We ran one-shot HSE06 on r2SCAN+rVV10 orbitals and geometries on a free-standing (001) film of 6 cation layers cut from monoclinic (P21/c) HfO2 (2×1 cell, bare, doped with 2 Nd for Hf and 1 O vacancy per 53 Å² cell, dopants in the second cation layer) (remark: the same calculation in r2SCAN+rVV10 missed its lab check; the doped film is only metastable with the dopants in the middle) and found that its segregation energy relative to the film midplane, with E_seg < 0 meaning segregation is favourable is -0.253 eV per Nd.
When a free-standing (-111) slab of monoclinic (P21/c) Hf0.5Zr0.5O2 with 6 cation layers (Hf and Zr in alternate planes, bare, doped with 2 Nd for Hf and 1 O vacancy per 44 Å² cell, dopants in the second cation layer) is calculated with PBEsol on r2SCAN+rVV10 geometries (remark: the same calculation in r2SCAN+rVV10 missed its lab check; includes a move of the O vacancy to the surface), the segregation energy relative to the film midplane, with E_seg < 0 meaning segregation is favourable is -0.447 eV per Nd.
When a free-standing (101) slab of tetragonal (P42/nmc) ZrO2 with 6 cation layers (indexed on a 3.6 × 3.6 × 5.2 Å cell, bare, doped with 2 Nd for Zr and 1 O vacancy per 45 Å² cell, dopants in the outermost cation layer) is calculated with r2SCAN on r2SCAN+rVV10 geometries (remark: the same calculation in r2SCAN+rVV10 missed its lab check; the doped film is only metastable with the dopants in the middle; includes a rearrangement of a face with the dopants in the middle), the segregation energy relative to the film midplane, with E_seg < 0 meaning segregation is favourable is -0.834 eV per Nd.